DFT results

bixbyite indium oxide in Ia-3, migration of the Cu interstitial, path: the lowest for long-range travel, charge +1
functional: r²SCAN
remark: not checked against measurements
migration barrier at a hydrostatic volumetric strain of -1.5%: 0.377 eV
migration barrier at a hydrostatic volumetric strain of +1.5%: 0.397 eV
migration energy at -2% biaxial strain in the (001) plane for the most favorable orientation: 0.389 eV
migration energy at +2% biaxial strain in the (001) plane for the most favorable orientation: 0.407 eV
E_m under [110] uniaxial stress at -1% strain (most favourable orientation): 0.397 eV
E_m under [110] uniaxial stress at +1% strain (most favourable orientation): 0.396 eV

hexagonal La2O3 in P-3m1, H migration by the interstitial mechanism, path: the lowest for long-range travel within one plane, charge -1
functional: r²SCAN
remark: not checked against measurements
migration barrier at a hydrostatic volumetric strain of -1.5%: 1.424 eV
migration barrier at a hydrostatic volumetric strain of +1.5%: 1.171 eV
E_m at -2% biaxial (001) in-plane strain: 1.151 eV
E_m at +2% biaxial (001) in-plane strain: 1.400 eV
E_m under [100] uniaxial stress at -1% strain (most favourable orientation): 1.232 eV
E_m under [100] uniaxial stress at +1% strain (most favourable orientation): 1.212 eV

diamond-cubic germanium, migration of the B interstitial, path: the lowest for long-range travel, charge +1
functional: r²SCAN
remark: a rival form or path lies close; this method missed its lab check
migration barrier at a hydrostatic volumetric strain of -1.5%: 0.556 eV
migration barrier at a hydrostatic volumetric strain of +1.5%: 0.579 eV
migration energy at +2% biaxial strain in the (001) plane for the most favorable orientation: 0.688 eV
E_m under [110] uniaxial stress at -1% strain (most favourable orientation): 0.635 eV
E_m under [110] uniaxial stress at +1% strain (most favourable orientation): 0.581 eV

wurtzite beryllium oxide in P63mc, migration of the H interstitial, path: the lowest for long-range travel within one plane, charge +1
functional: r²SCAN
remark: a rival form or path lies close; not checked against measurements
migration barrier at a hydrostatic volumetric strain of -1.5%: 0.670 eV
migration barrier at a hydrostatic volumetric strain of +1.5%: 0.737 eV
E_m at -2% biaxial (001) in-plane strain: 0.636 eV
E_m at +2% biaxial (001) in-plane strain: 0.747 eV
E_m under [100] uniaxial stress at -1% strain (most favourable orientation): 0.651 eV
E_m under [100] uniaxial stress at +1% strain (most favourable orientation): 0.694 eV

cubic gallium arsenide, migration of the B interstitial, path: the lowest for long-range travel, charge +1
functional: r²SCAN
remark: a rival form or path lies close; this method missed its lab check
migration barrier at a hydrostatic volumetric strain of -1.5%: 0.763 eV
migration barrier at a hydrostatic volumetric strain of +1.5%: 0.740 eV
migration energy at -2% biaxial strain in the (001) plane for the most favorable orientation: 0.918 eV
migration energy at +2% biaxial strain in the (001) plane for the most favorable orientation: 0.797 eV
E_m under [110] uniaxial stress at -1% strain (most favourable orientation): 0.812 eV
E_m under [110] uniaxial stress at +1% strain (most favourable orientation): 0.723 eV

3C-silicon carbide in F-43m, migration of the P interstitial, path: the lowest for long-range travel, charge +1
functional: r²SCAN
remark: a change of spin could lower the barrier; a rival form or path lies close; not checked against measurements
migration barrier at a hydrostatic volumetric strain of -1.5%: 2.290 eV
migration barrier at a hydrostatic volumetric strain of +1.5%: 2.550 eV
migration energy at -2% biaxial strain in the (001) plane for the most favorable orientation: 2.408 eV
migration energy at +2% biaxial strain in the (001) plane for the most favorable orientation: 2.695 eV
E_m under [110] uniaxial stress at -1% strain (most favourable orientation): 2.354 eV
E_m under [110] uniaxial stress at +1% strain (most favourable orientation): 2.451 eV

hcp Ru in P63/mmc, Zn migration by the vacancy mechanism, path: the lowest for long-range travel, on Ru's site, paired with a vacancy of Ru
functional: GGA-PBEsol
remark: a rival form or path lies close; this method missed its lab check
migration barrier at a hydrostatic volumetric strain of -1.5%: 2.265 eV
migration barrier at a hydrostatic volumetric strain of +1.5%: 2.152 eV
E_m at -2% biaxial (001) in-plane strain: 2.336 eV
E_m at +2% biaxial (001) in-plane strain: 2.022 eV
E_m under [100] uniaxial stress at -1% strain (most favourable orientation): 2.180 eV
E_m under [100] uniaxial stress at +1% strain (most favourable orientation): 2.143 eV

baddeleyite-type hafnium oxide, migration of the N interstitial, path: the lowest for long-range travel within one plane, charge +3
functional: r²SCAN
remark: a rival form or path lies close; not checked against measurements
migration barrier at a hydrostatic volumetric strain of -1.5%: 1.899 eV
migration barrier at a hydrostatic volumetric strain of +1.5%: 1.709 eV
E_m at -2% biaxial (001) in-plane strain: 1.869 eV
E_m at +2% biaxial (001) in-plane strain: 1.599 eV
hopping barrier at ε = -1% under uniaxial stress σ ∥ [100]: 1.811 eV
hopping barrier at ε = +1% under uniaxial stress σ ∥ [100]: 1.790 eV

wurtzite gallium nitride, diffusion of N-site As via N vacancies, path: the lowest for long-range travel, charge +1
functional: r²SCAN
remark: a rival form or path lies close; not checked against measurements
migration barrier at a hydrostatic volumetric strain of -1.5%: 4.479 eV
migration barrier at a hydrostatic volumetric strain of +1.5%: 4.323 eV
E_m at -2% biaxial (001) in-plane strain: 4.518 eV
E_m at +2% biaxial (001) in-plane strain: 4.181 eV
E_m under [100] uniaxial stress at -1% strain (most favourable orientation): 4.367 eV
E_m under [100] uniaxial stress at +1% strain (most favourable orientation): 4.347 eV

B1 magnesium oxide, migration of the P interstitial, path: the lowest for long-range travel, charge -1
functional: r²SCAN
remark: not checked against measurements
migration barrier at a hydrostatic volumetric strain of -1.5%: 1.348 eV
migration barrier at a hydrostatic volumetric strain of +1.5%: 1.259 eV
migration energy at -2% biaxial strain in the (001) plane for the most favorable orientation: 1.089 eV
migration energy at +2% biaxial strain in the (001) plane for the most favorable orientation: 0.990 eV
E_m under [110] uniaxial stress at -1% strain (most favourable orientation): 1.297 eV
E_m under [110] uniaxial stress at +1% strain (most favourable orientation): 1.151 eV

cubic calcium fluoride, migration of the H interstitial, path: the lowest for long-range travel, charge +1
functional: r²SCAN
remark: not checked against measurements
migration barrier at a hydrostatic volumetric strain of -1.5%: 0.510 eV
migration barrier at a hydrostatic volumetric strain of +1.5%: 0.504 eV
migration energy at -2% biaxial strain in the (001) plane for the most favorable orientation: 0.515 eV
migration energy at +2% biaxial strain in the (001) plane for the most favorable orientation: 0.555 eV
E_m under [110] uniaxial stress at -1% strain (most favourable orientation): 0.522 eV
E_m under [110] uniaxial stress at +1% strain (most favourable orientation): 0.535 eV

alpha-Al2O3 in R-3c, Ag migration by the interstitial mechanism, path: the lowest for long-range travel, charge +2
functional: r²SCAN
remark: a rival form or path lies close; the supercell may bias an open shell's anisotropy; not checked against measurements
migration barrier at a hydrostatic volumetric strain of -1.5%: 2.241 eV
migration barrier at a hydrostatic volumetric strain of +1.5%: 2.005 eV
E_m at -2% biaxial (001) in-plane strain: 2.088 eV
E_m at +2% biaxial (001) in-plane strain: 2.104 eV
E_m under [100] uniaxial stress at -1% strain (most favourable orientation): 2.104 eV
E_m under [100] uniaxial stress at +1% strain (most favourable orientation): 2.137 eV

Si2N2O (disilicon dinitride oxide) in Cmc21, migration of the P interstitial, path: the lowest for long-range travel along one line, charge -1
functional: r²SCAN
remark: a rival form or path lies close; not checked against measurements
migration barrier at a hydrostatic volumetric strain of -1.5%: 1.430 eV
migration barrier at a hydrostatic volumetric strain of +1.5%: 1.567 eV
E_m at +2% biaxial (001) in-plane strain: 1.776 eV
hopping barrier at ε = -1% under uniaxial stress σ ∥ [100]: 1.458 eV
hopping barrier at ε = +1% under uniaxial stress σ ∥ [100]: 1.526 eV

Rh in Fm-3m, Si migration by the vacancy mechanism, path: the lowest for long-range travel, on Rh's site, paired with a vacancy of Rh
functional: GGA-PBEsol
remark: a rival form or path lies close; this method missed its lab check
migration barrier at a hydrostatic volumetric strain of -1.5%: 1.377 eV
migration barrier at a hydrostatic volumetric strain of +1.5%: 1.246 eV
migration energy at -2% biaxial strain in the (111) plane for the most favorable orientation: 1.285 eV
migration energy at +2% biaxial strain in the (111) plane for the most favorable orientation: 1.124 eV
E_m under [100] uniaxial stress at -1% strain (most favourable orientation): 1.307 eV
E_m under [100] uniaxial stress at +1% strain (most favourable orientation): 1.230 eV

Ag (silver) in Fm-3m, v_Ag migration, path: a nearest-neighbour hop
functional: GGA-PBEsol
remark: this method missed its lab check
migration barrier at a hydrostatic volumetric strain of -1.5%: 0.751 eV
migration barrier at a hydrostatic volumetric strain of +1.5%: 0.689 eV
migration energy at -2% biaxial strain in the (111) plane for the most favorable orientation: 0.757 eV
migration energy at +2% biaxial strain in the (111) plane for the most favorable orientation: 0.645 eV
E_m under [100] uniaxial stress at -1% strain (most favourable orientation): 0.695 eV
E_m under [100] uniaxial stress at +1% strain (most favourable orientation): 0.664 eV

wurtzite aluminum nitride in P63mc, diffusion of N-site O via N vacancies, path: the lowest for long-range travel within one plane, charge +2
functional: r²SCAN
remark: the pair may not be bound; a rival form or path lies close; a doubtful electronic state; not checked against measurements
migration barrier at a hydrostatic volumetric strain of -1.5%: 4.463 eV
migration barrier at a hydrostatic volumetric strain of +1.5%: 4.376 eV
E_m at -2% biaxial (001) in-plane strain: 4.524 eV
E_m at +2% biaxial (001) in-plane strain: 4.292 eV
E_m under [100] uniaxial stress at -1% strain (most favourable orientation): 4.345 eV
E_m under [100] uniaxial stress at +1% strain (most favourable orientation): 4.330 eV

anatase titanium dioxide, migration of the Zr interstitial, path: the lowest for long-range travel, charge +4
functional: r²SCAN
remark: not checked against measurements
migration barrier at a hydrostatic volumetric strain of -1.5%: 2.006 eV
migration barrier at a hydrostatic volumetric strain of +1.5%: 2.109 eV
E_m at -2% biaxial (001) in-plane strain: 1.979 eV
E_m at +2% biaxial (001) in-plane strain: 2.113 eV
E_m under [100] uniaxial stress at -1% strain (most favourable orientation): 1.916 eV
E_m under [100] uniaxial stress at +1% strain (most favourable orientation): 1.959 eV

MnP-type nickel monosilicide, migration of the N interstitial, path: the lowest for long-range travel along one line
functional: GGA-PBEsol
remark: a rival form or path lies close; not checked against measurements
migration barrier at a hydrostatic volumetric strain of -1.5%: 0.850 eV
migration barrier at a hydrostatic volumetric strain of +1.5%: 0.757 eV
E_m at +2% biaxial (001) in-plane strain: 0.854 eV
hopping barrier at ε = -1% under uniaxial stress σ ∥ [100]: 0.922 eV
hopping barrier at ε = +1% under uniaxial stress σ ∥ [100]: 0.704 eV

Pt (platinum) in Fm-3m, migration of the O interstitial, path: the lowest for long-range travel
functional: GGA-PBEsol
remark: this method missed its lab check
migration barrier at a hydrostatic volumetric strain of -1.5%: 1.612 eV
migration barrier at a hydrostatic volumetric strain of +1.5%: 1.574 eV
migration energy at -2% biaxial strain in the (111) plane for the most favorable orientation: 1.355 eV
migration energy at +2% biaxial strain in the (111) plane for the most favorable orientation: 1.499 eV
E_m under [100] uniaxial stress at -1% strain (most favourable orientation): 1.538 eV
E_m under [100] uniaxial stress at +1% strain (most favourable orientation): 1.558 eV

CuAu-I ordered In0.5Ga0.5As in P-4m2, migration of the La interstitial, an ordered alloy, path: the lowest for long-range travel within one plane, charge +3
functional: r²SCAN
remark: a rival form or path lies close; not checked against measurements
migration barrier at a hydrostatic volumetric strain of -1.5%: 0.766 eV
migration barrier at a hydrostatic volumetric strain of +1.5%: 0.750 eV
E_m at -2% biaxial (001) in-plane strain: 0.729 eV
E_m under uniaxial stress along [100] (tetragonal axes) at -1% strain, most favourable orientation: 0.736 eV
E_m under uniaxial stress along [100] (tetragonal axes) at +1% strain, most favourable orientation: 0.742 eV

diamond cubic silicon in Fd-3m, migration of the O interstitial, path: the lowest for long-range travel, charge 0
functional: r²SCAN
remark: a doubtful electronic state; a loosely converged saddle; it may have changed its form; this method missed its lab check
migration barrier at a hydrostatic volumetric strain of -1.5%: 2.430 eV
migration barrier at a hydrostatic volumetric strain of +1.5%: 2.537 eV
migration energy at -2% biaxial strain in the (001) plane for the most favorable orientation: 2.160 eV
migration energy at +2% biaxial strain in the (001) plane for the most favorable orientation: 2.502 eV
E_m under [110] uniaxial stress at +1% strain (most favourable orientation): 2.544 eV

Mo in Im-3m, Ni migration by the vacancy mechanism, path: the lowest for long-range travel, on Mo's site, paired with a vacancy of Mo
functional: GGA-PBEsol
remark: this method missed its lab check
migration barrier at a hydrostatic volumetric strain of -1.5%: 1.126 eV
migration barrier at a hydrostatic volumetric strain of +1.5%: 1.158 eV
migration energy at -2% biaxial strain in the (110) plane for the most favorable orientation: 1.034 eV
migration energy at +2% biaxial strain in the (110) plane for the most favorable orientation: 1.051 eV
E_m under [100] uniaxial stress at -1% strain (most favourable orientation): 1.121 eV
E_m under [100] uniaxial stress at +1% strain (most favourable orientation): 1.127 eV

monoclinic zirconia in P21/c, migration of the Zn interstitial, path: the lowest for long-range travel within one plane, charge +2
functional: r²SCAN
remark: a rival form or path lies close; not checked against measurements
migration barrier at a hydrostatic volumetric strain of -1.5%: 2.193 eV
migration barrier at a hydrostatic volumetric strain of +1.5%: 1.989 eV
E_m at -2% biaxial (001) in-plane strain: 2.291 eV
E_m at +2% biaxial (001) in-plane strain: 1.866 eV
hopping barrier at ε = -1% under uniaxial stress σ ∥ [100]: 2.087 eV
hopping barrier at ε = +1% under uniaxial stress σ ∥ [100]: 2.112 eV

C54 titanium disilicide, diffusion of Ti-site Ru via Ti vacancies, path: the lowest for long-range travel along one line
functional: GGA-PBEsol
remark: a rival form or path lies close; not checked against measurements
migration barrier at a hydrostatic volumetric strain of -1.5%: 4.386 eV
migration barrier at a hydrostatic volumetric strain of +1.5%: 4.143 eV
E_m at -2% biaxial (001) in-plane strain: 4.467 eV
E_m at +2% biaxial (001) in-plane strain: 3.968 eV
hopping barrier at ε = -1% under uniaxial stress σ ∥ [100]: 4.320 eV
hopping barrier at ε = +1% under uniaxial stress σ ∥ [100]: 4.198 eV